Simulation summary

monoclinic zirconium oxide, Al on the Zr site, charge 0, spin 1/2, about C1 symmetry, nucleus: Zr with 7 O at 2.05 to 2.32 Å, 2.32 Å from the atom with the most spin | r2SCAN on HSE06 geometries (remark: a lower, rearranged state exists; the isotropic part lacks core polarization; in a test radical the isotropic part was over 25% off the all-electron value) | axial ⁹¹Zr hyperfine coupling b (A∥ = a + 2b) 0.59 MHz